Calculated properties

GGA-PBEsol run on SiO2(101) (α-cristobalite, 4.9 single silanols/nm²), band of the Si-O stretch of O bonded to Hf and Si (mixed with the Hf-O stretch of O bonded to Hf and Si; one mode per cell) at the reacting site before the step O-Hf(NEtMe)(OH)2* + H2O → O-Hf(OH)3* + HNEtMe (earlier: Hf(NEtMe)4 binds at O-H and loses NEtMe as HNEtMe, then H2O replaces the grafted group's NEtMe with OH, releasing HNEtMe (twice)), cell covering 1.6 square nanometres finished: bond length averaged over the stretching bonds = 1.615 Å
rev-vdW-DF2 run on (0001)-oriented β-Si3N4 with 6.0 NH2 and 6.0 NH surface species per nm², band of the less bonded N-H stretch of hydrogen-bonded NH2 bonded to Hf and Si (one mode per cell) at the reacting site after the step N-H* + HfI4 → N-HfI3* + HI, cell covering 1.5 square nanometres (remark: the product may have lower forms) finished: bond length averaged over the stretching bonds = 1.032 Å
r2SCAN+rVV10 run on a-InGaZnO4 (6.9 OH/nm²), band of the Ga-O stretch of OH bonded to Ga (one mode per cell) at the reacting site after the step O-SiH3* + H2O → O-SiH2(OH)* + H2 (earlier: SiH3(NiPr2) binds at O-H and loses NiPr2 as HNiPr2), cell covering 1.2 square nanometres (remark: one small patch, and a learned potential made the glass; the product may have lower forms) finished: bond length averaged over the stretching bonds = 1.833 Å, interatomic force constant along the bond axis, from the Cartesian Hessian = 15.6 eV/Å²